First-principles data

Formula; System; Method; ZPE correction to the forward activation energy [eV]
α-cristobalite SiO2(101) at a hydroxyl coverage of 4.9 nm⁻² (one OH per silanol Si); "reaction O-H* + O-Mg(C5H5)* → (O)2Mg* + CpH (later ligand exchange; following O-H* + MgCp2 → O-Mg(C5H5)* + CpH; the grafted Mg is bonded to one O and one OH of the surface), in-plane supercell area of 1.63 nm²"; r²SCAN+rVV10; -0.13